Calculated properties

CaIr<sub>2</sub>SiPb in I4mm, no. 107 | HSE06 | K<sub>0</sub> 103 GPa